DFT results

Formula; System; Method; Remark; Result
amorphous In-Ga-Zn oxide (In:Ga:Zn = 4:1:1); "In atom (bonded to 5 O; 3.44 Å from the defect) at an O vacancy holding one H (charge -1; as H on metal; the missing O was bonded to 2 In and 1 Ga; nearest metals In at 1.7 Å, In at 1.8 Å, In at 2.1 Å, In at 3.0 Å and In at 3.6 Å)"; DFT (r2SCAN); "such values missed their lab check, which had only other elements; a learned potential made the glass; it may ionize in a larger cell; metals trap two of the electrons, and in HSE06 such forms are almost never as stable as charge +1"; "quadrupole coupling C_Q of ¹¹⁵In 271 MHz; field-gradient asymmetry η 0.85"
amorphous indium zinc oxide with an atomic In:Zn ratio of 1:1; "In atom (bonded to 5 O; 2.58 Å from the defect) at interstitial H (charge +1; as a hydroxyl; nearest metals Zn at 2.2 Å, Zn at 2.4 Å, Zn at 2.5 Å, In at 2.6 Å and In at 2.7 Å)"; DFT (r2SCAN); "such values missed their lab check, which had only other elements; a learned potential made the glass; includes a lasting rearrangement of the glass; the sign means little, as η is near 1"; "quadrupole coupling C_Q of ¹¹⁵In -203 MHz; field-gradient asymmetry η 0.94"
amorphous 5:1:6 indium-gallium-zinc oxide; In atom (bonded to 6 O at 2.05 to 2.43 Å), quenched sample no. 2, free of defects; DFT (r2SCAN); "such values missed their lab check, which had only other elements; a learned potential made the glass"; "quadrupole coupling C_Q of ¹¹⁵In -239 MHz; field-gradient asymmetry η 0.66"
amorphous 2:1:3 indium-gallium-zinc oxide; In atom (bonded to 5 O at 2.08 to 2.16 Å), quenched sample no. 2, free of defects; LAK on r²SCAN geometries; "such values missed their lab check, which had only other elements; a learned potential made the glass"; quadrupole coupling C_Q of ¹¹⁵In 150 MHz
a-InGaZnO₄ model prepared by cooling at 270 K/ps; In atom (bonded to 5 O at 2.02 to 2.46 Å), quenched sample no. 4, free of defects; r²SCAN with semicore states; "such values missed their lab check, which had only other elements; a learned potential made the glass"; quadrupole coupling C_Q of ¹¹⁵In 319 MHz
amorphous 10:1:1 indium-gallium-zinc oxide; "In atom (bonded to 4 O and 1 H; to 5 O without the defect; 2.25 Å from the defect) at an O vacancy holding one H (charge +1; as H on metal; the missing O was bonded to 3 In; nearest metals In at 2.1 Å, In at 2.3 Å, In at 2.4 Å, In at 2.9 Å and Zn at 3.2 Å)"; HSE06 on r²SCAN geometries; "such values missed their lab check, which had only other elements; a learned potential made the glass"; quadrupole coupling C_Q of ¹¹⁵In 227 MHz
amorphous In-Ga oxide (In:Ga = 3:1); "In atom (bonded to 6 O; 3.93 Å from the defect) at an O vacancy (charge 0; the missing O was bonded to 2 In and 1 Ga; nearest metals Ga at 1.6 Å, In at 2.0 Å, In at 2.2 Å, Ga at 3.0 Å and In at 3.5 Å)"; DFT (r2SCAN); "such values missed their lab check, which had only other elements; a learned potential made the glass"; "quadrupole coupling C_Q of ¹¹⁵In 277 MHz; field-gradient asymmetry η 0.65"
amorphous indium zinc oxide with an atomic In:Zn ratio of 2:1; In atom (bonded to 6 O at 2.16 to 2.37 Å), quenched sample no. 1, free of defects; HSE06 on r²SCAN geometries; "such values missed their lab check, which had only other elements; a learned potential made the glass"; quadrupole coupling C_Q of ¹¹⁵In 202 MHz